{"formula": "α-cristobalite SiO2(101) with a single-silanol density of 4.9 nm⁻²", "case": "band of the Si-O stretch of OH bonded to Si (mixed with the motion of the slab's own bonds; 3 modes per cell) at the reacting site after the step O-HfCl3* + O → O-HfOCl2* + Cl (earlier: HfCl4 binds at O-H and loses Cl as HCl), 1.6 nm² cell", "xc": "r²SCAN+rVV10", "remark": "such values missed their lab check in r2SCAN+rVV10; the product may have lower forms", "harmonic wavenumber (intensity-weighted mean) [cm-1]": 984, "harmonic wavenumber with D in place of H [cm-1]": 955}